First-principles data

1. *CH2CHCHCH2O + *O → *CH2CHCCH2O + *OH on Ru(10-11): harmonic transition-state theory on RPBE//rev-vdW-DF2 log10 k_fwd (s⁻¹ per site, unit coverages) at 200 °C 1.2, log10 k_fwd (s⁻¹ per site, unit coverages) at 300 °C 3.4, log10 k_fwd (s⁻¹ per site, unit coverages) at 400 °C 4.9, base-10 logarithm of the per-site reverse rate constant in s⁻¹ at 300 °C and unit coverages 4.7
2. reaction Mo((CH3)3CN)2(N(CH3)2)2* → Mo((CH3)3CN)2(CH3NCH2)(N(CH3)2)* + H* on Mo(110) precovered with 4.6 O per nm², 1.75 nm² surface supercell: harmonic transition-state theory on RPBE//rev-vdW-DF2 (remark: may be too fast, as any rise to the separated fragments isn't counted; the reactant is unbound in this method, so this means little) lg(k_fwd/s⁻¹) at 200 °C 8.8, lg(k_fwd/s⁻¹) at 300 °C 9.5, lg(k_fwd/s⁻¹) at 400 °C 10.0